Crystal; Space group; System; Functional; Remark; Result
L12 AlFe3(111); -; 10.4 Å thick film; DFT-LDA; -; "near-Fermi-level density of states (DOS, window half-width ≈ 0.2 eV) 0.838 states/eV per atom; spin polarisation of the electronic states near the Fermi level -47.07 %; largest atomic spin magnetic moment 2.523 Bohr magnetons"
Nb2CN; R-3m; (10-10) surface, 5.4 Å film; DFT (PBE); -; near-Fermi-level density of states (DOS, window half-width ≈ 0.2 eV) 0.455 states/eV per atom
RhNiAl2; #123; -; DFT (PBE); -; "near-Fermi-level density of states (DOS, window half-width ≈ 0.2 eV) 0.438 states/eV per atom; average band velocity magnitude at EF 4.500 10⁵ m/s"
Cu3Sn; P63/mmc; (0001) surface, 4.3 Å film; BLYP; -; near-Fermi-level density of states (DOS, window half-width ≈ 0.2 eV) 0.455 states/eV per atom
Mg3Au; #194; -; r²SCAN+rVV10; -; near-Fermi-level density of states (DOS, window half-width ≈ 0.2 eV) 0.291 states/eV per atom
TiNbC2(110); #123; 6.6 Å thick film; DFT (PBEsol); -; near-Fermi-level density of states (DOS, window half-width ≈ 0.2 eV) 0.259 states/eV per atom
RhNiAs; P4/nmm; (100) surface, 7.1 Å film; DFT (PBEsol); -; near-Fermi-level density of states (DOS, window half-width ≈ 0.2 eV) 0.617 states/eV per atom
L12 Pt3Cd; -; -; vdW-DF-C09; -; near-Fermi-level density of states (DOS, window half-width ≈ 0.2 eV) 0.990 states/eV per atom
NaCl-type tin monoarsenide(001); -; 8.6 Å thick film; RPBE+D3; doubtful; near-Fermi-level density of states (DOS, window half-width ≈ 0.2 eV) 0.595 states/eV per atom
Nb3W2Mo; P3m1; (11-20) surface, 4.6 Å film; DFT (PBE); -; near-Fermi-level density of states (DOS, window half-width ≈ 0.2 eV) 1.235 states/eV per atom
VNbCN(11-20); #156; 8.7 Å thick film; DFT (PBE); -; near-Fermi-level density of states (DOS, window half-width ≈ 0.2 eV) 0.687 states/eV per atom
Cu2NiSn(001); #63; 4.3 Å thick film; DFT (PBE); doubtful; near-Fermi-level density of states (DOS, window half-width ≈ 0.2 eV) 0.630 states/eV per atom
WC-type tantalum(IV) carbide(11-20); -; 10.6 Å thick film; DFT (PBE); -; near-Fermi-level density of states (DOS, window half-width ≈ 0.2 eV) 0.594 states/eV per atom
Si3C2Ge(100); #119; 6.5 Å thick film; DFT (PBE); -; near-Fermi-level density of states (DOS, window half-width ≈ 0.2 eV) 0.191 states/eV per atom
Ni2Cu5; #12; -; DFT-LDA; -; near-Fermi-level density of states (DOS, window half-width ≈ 0.2 eV) 0.516 states/eV per atom
rock-salt nickelous oxide(001); -; 12.3 Å thick film; PBEsol+U; doubtful; near-Fermi-level density of states (DOS, window half-width ≈ 0.2 eV) 0.819 states/eV per atom